DFT results

[r²SCAN on HSE06 geometries] Si, Hf interstitial, charge +1, spin 3/2, about Td symmetry, nucleus: Si with 4 Si at 2.35 to 2.36 Å, 5.96 Å from the atom with the most spin, mean of 12 alike (remark: the isotropic part lacks core polarization): isotropic ²⁹Si hyperfine coupling a = -4.35 MHz, axial ²⁹Si hyperfine coupling b (A∥ = a + 2b) = -0.29 MHz